First-principles data

Within LAK on r²SCAN geometries, an H atom (neighbours Ga at 1.66 Å (which has 3 O), Zn at 1.70 Å (3 O); nearest O at 2.67 and 2.81 Å) at an O vacancy holding one H (charge 0; as H on metal; the missing O was bonded to 1 Ga and 2 Zn; nearest metals Ga at 1.8 Å, Zn at 2.1 Å, Zn at 2.7 Å, Zn at 2.8 Å and Zn at 3.7 Å) in amorphous oxide with a metal composition of In:Ga:Zn = 1:1:2 (remark: not checked against measurements; a learned potential made the glass; it may ionize in a larger cell; this form is never the stable one in HSE06) is found to have an isotropic ¹H HFCC of 17.3 MHz, a weakest principal hyperfine coupling to the hydrogen-1 nucleus of 15.7 MHz, a middle eigenvalue of the ¹H hyperfine matrix (ordered by magnitude) of 16.0 MHz and a ¹H HFCC (largest-magnitude principal component) of 20.2 MHz.

Within r2SCAN, an H atom (neighbours Zn at 1.82 Å (which has 3 O), Zn at 1.98 Å (4 O); nearest O at 2.49 and 2.70 Å) with the most spin in its sphere at an O vacancy holding two H (charge +1; as two H on metals; the missing O was bonded to 1 In and 3 Zn; nearest metals Zn at 2.0 Å, Zn at 2.1 Å, In at 2.2 Å, Zn at 2.8 Å and Zn at 3.3 Å) in amorphous In-Ga-Zn oxide (In:Ga:Zn = 3:1:1) (remark: a learned potential made the glass; the structure isn't a minimum in HSE06; this form is never the stable one in HSE06) is found to have an isotropic ¹H HFCC of 584 MHz, a weakest principal hyperfine coupling to the hydrogen-1 nucleus of 582 MHz, a middle eigenvalue of the ¹H hyperfine matrix (ordered by magnitude) of 583 MHz and a ¹H HFCC (largest-magnitude principal component) of 586 MHz.

An H atom (neighbours Ga at 1.64 Å (which has 3 O), Zn at 1.75 Å (3 O); nearest O at 2.87 and 2.92 Å) at an O vacancy holding one H (charge 0; as H on metal; the missing O was bonded to 1 In, 1 Ga and 1 Zn; nearest metals Zn at 1.7 Å, Ga at 1.9 Å, In at 2.8 Å, Ga at 3.2 Å and Zn at 3.7 Å) in low-density amorphous InGaZnO4 (4.75 g/cm³) was studied in HSE06 on r²SCAN geometries (remark: not checked against measurements; a learned potential made the glass; it may ionize in a larger cell; this form is never the stable one in HSE06), where its isotropic ¹H HFCC equals 18.3 MHz, its weakest principal hyperfine coupling to the hydrogen-1 nucleus equals 13.8 MHz, its middle eigenvalue of the ¹H hyperfine matrix (ordered by magnitude) equals 15.3 MHz and its ¹H HFCC (largest-magnitude principal component) equals 25.9 MHz.

Within r2SCAN, an H atom (neighbours Ga at 1.66 Å (which has 3 O), Ga at 1.71 Å (4 O); nearest O at 2.46 and 2.63 Å) at an O vacancy holding one H (charge 0; as H on metal; the missing O was bonded to 3 Ga; nearest metals Ga at 1.8 Å, Ga at 1.9 Å, Ga at 2.2 Å, Ga at 3.3 Å and In at 3.9 Å) in a-In-Ga-O (cation ratio In:Ga = 1:5) (remark: not checked against measurements; a learned potential made the glass; the structure isn't a minimum in HSE06; this form is never the stable one in HSE06) is found to have an isotropic ¹H HFCC of 11.8 MHz, a weakest principal hyperfine coupling to the hydrogen-1 nucleus of 9.6 MHz, a middle eigenvalue of the ¹H hyperfine matrix (ordered by magnitude) of 10.1 MHz and a ¹H HFCC (largest-magnitude principal component) of 15.6 MHz.

An H atom (neighbours Zn at 1.64 Å (which has 4 O), Zn at 1.78 Å (3 O); nearest O at 2.18 and 2.37 Å) with the most spin in its sphere at interstitial H (charge 0; as H on metal; nearest metals Zn at 1.6 Å, Zn at 1.8 Å, In at 2.7 Å, Zn at 2.9 Å and Zn at 2.9 Å) in a-In-Zn-O (cation ratio In:Zn = 1:5) was studied in r2SCAN (remark: a learned potential made the glass; the structure isn't a minimum in HSE06; this form is never the stable one in HSE06), where its isotropic ¹H HFCC equals 647 MHz, its weakest principal hyperfine coupling to the hydrogen-1 nucleus equals 644 MHz, its middle eigenvalue of the ¹H hyperfine matrix (ordered by magnitude) equals 647 MHz and its ¹H HFCC (largest-magnitude principal component) equals 648 MHz.

Within r2SCAN, an H atom (neighbours Ga at 1.55 Å (which has 3 O), Zn at 1.98 Å (4 O); nearest O at 2.41 and 2.62 Å) at an O vacancy holding one H (charge 0; as H on metal; the missing O was bonded to 2 In, 1 Ga and 1 Zn; nearest metals In at 1.7 Å, In at 1.8 Å, Ga at 2.5 Å, Zn at 2.6 Å and Zn at 3.2 Å) in amorphous oxide with a metal composition of In:Ga:Zn = 2:1:3 (remark: not checked against measurements; a learned potential made the glass; this form is never the stable one in HSE06) is found to have an isotropic ¹H HFCC of 37.1 MHz, a weakest principal hyperfine coupling to the hydrogen-1 nucleus of 34.8 MHz, a middle eigenvalue of the ¹H hyperfine matrix (ordered by magnitude) of 35.5 MHz and a ¹H HFCC (largest-magnitude principal component) of 40.9 MHz.

An H atom (neighbours Zn at 1.57 Å (which has 3 O), In at 1.95 Å (4 O); nearest O at 2.34 and 2.54 Å) at an O vacancy holding one H (charge 0; as H on metal; the missing O was bonded to 2 In and 2 Zn; nearest metals In at 1.9 Å, In at 2.2 Å, Zn at 2.3 Å, Zn at 2.5 Å and In at 3.5 Å) in amorphous In-Ga-Zn oxide (In:Ga:Zn = 1:1:4) was studied in HSE06 on r²SCAN geometries (remark: not checked against measurements; a learned potential made the glass; it may ionize in a larger cell; this form is never the stable one in HSE06), where its isotropic ¹H HFCC equals 5 MHz, its weakest principal hyperfine coupling to the hydrogen-1 nucleus equals 3.5 MHz, its middle eigenvalue of the ¹H hyperfine matrix (ordered by magnitude) equals 4.2 MHz and its ¹H HFCC (largest-magnitude principal component) equals 7.4 MHz.

Within LAK on r²SCAN geometries, an H atom (neighbours Ga at 1.60 Å (which has 3 O), Zn at 2.14 Å (4 O), Zn at 2.25 Å (3 O); nearest O at 2.59 and 2.68 Å) at an O vacancy holding one H (charge 0; as H on metal; the missing O was bonded to 1 Ga and 3 Zn; nearest metals Ga at 1.7 Å, Zn at 2.2 Å, Zn at 2.3 Å, Zn at 2.7 Å and Zn at 3.3 Å) in a-Ga-Zn-O (cation ratio Ga:Zn = 1:5) (remark: not checked against measurements; a learned potential made the glass; it may ionize in a larger cell; this form is never the stable one in HSE06) is found to have an isotropic ¹H HFCC of 8.6 MHz, a weakest principal hyperfine coupling to the hydrogen-1 nucleus of 7.6 MHz, a middle eigenvalue of the ¹H hyperfine matrix (ordered by magnitude) of 7.9 MHz and a ¹H HFCC (largest-magnitude principal component) of 10.2 MHz.

An H atom (neighbours Ga at 1.57 Å (which has 3 O); nearest O at 2.26 and 2.42 Å) at an O vacancy holding one H (charge 0; as H on metal; the missing O was bonded to 2 Ga and 1 Zn; nearest metals Ga at 1.7 Å, Ga at 1.8 Å, Zn at 2.4 Å, Ga at 2.9 Å and Ga at 3.1 Å) in a-Ga-Zn-O (cation ratio Ga:Zn = 5:1) was studied in HSE06 on r²SCAN geometries (remark: not checked against measurements; a learned potential made the glass; this form is never the stable one in HSE06), where its isotropic ¹H HFCC equals 4 MHz, its weakest principal hyperfine coupling to the hydrogen-1 nucleus equals 2.0 MHz, its middle eigenvalue of the ¹H hyperfine matrix (ordered by magnitude) equals 2.5 MHz and its ¹H HFCC (largest-magnitude principal component) equals 7.5 MHz.

Within HSE06 on r²SCAN geometries, an H atom (neighbours In at 1.86 Å (which has 4 O), In at 2.01 Å (5 O); nearest O at 2.75 and 2.77 Å) at an O vacancy holding two H (charge +1; as two H on metals; the missing O was bonded to 2 In, 1 Ga and 1 Zn; nearest metals In at 2.1 Å, In at 2.1 Å, Ga at 2.3 Å, Zn at 2.8 Å and Ga at 3.3 Å) in amorphous oxide with a metal composition of In:Ga:Zn = 3:1:2 (remark: a learned potential made the glass; this form is never the stable one in HSE06) is found to have an isotropic ¹H HFCC of 2.6 MHz, a weakest principal hyperfine coupling to the hydrogen-1 nucleus of 0.4 MHz, a middle eigenvalue of the ¹H hyperfine matrix (ordered by magnitude) of 0.9 MHz and a ¹H HFCC (largest-magnitude principal component) of 6.5 MHz.

Within r2SCAN, an H atom (neighbours Zn at 1.63 Å (which has 3 O), Zn at 1.70 Å (3 O); nearest O at 2.42 and 2.44 Å) at interstitial H (charge 0; as H on metal; nearest metals Zn at 1.6 Å, Zn at 1.7 Å, Zn at 2.8 Å, In at 2.9 Å and Zn at 3.4 Å) in a-In-Zn-O (cation ratio In:Zn = 1:3) (remark: a learned potential made the glass; the structure isn't a minimum in HSE06; this form is never the stable one in HSE06) is found to have an isotropic ¹H HFCC of 311 MHz, a weakest principal hyperfine coupling to the hydrogen-1 nucleus of 309 MHz, a middle eigenvalue of the ¹H hyperfine matrix (ordered by magnitude) of 310 MHz and a ¹H HFCC (largest-magnitude principal component) of 313 MHz.

An H that isn't a hydroxyl's at interstitial H (charge 0; with a neutral H atom or a hole on O) in Ga2O3 with an amorphous structure was studied in r2SCAN (remark: not checked against measurements; a learned potential made the glass; such forms are almost never the stable ones; some sites aren't minima in HSE06; some sites ionize in HSE06), where its average isotropic ¹H HFCC for 7 sites equals 1093 MHz, its minimum isotropic ¹H hyperfine coupling constant over 7 sites equals 839 MHz, its maximum isotropic ¹H hyperfine coupling constant over 7 sites equals 1367 MHz, its ¹H isotropic HFCC std. dev. (1σ, 7 sites) equals 233 MHz, its isotropic ¹H hyperfine coupling (mean over the 3 sites where it's bonded to 1 Ga) equals 932 MHz and its isotropic ¹H hyperfine coupling (mean over the 3 sites where it's bonded to no metal) equals 1338 MHz.